Computed values

| Crystal | Symmetry | Case | Method | Density of states within about 0.2 eV of the Fermi level [states/eV per atom] | Mean Fermi velocity [10⁵ m/s] | Energy relative to the unstrained cell [meV/atom] | Shear stress [GPa] |
|---|---|---|---|---|---|---|---|
| RuPt | P4/mmm | +2.25% shear strain between [100] and [001] | HSE06 | 1.041 | 5.993 | 4.881 | 4.959 |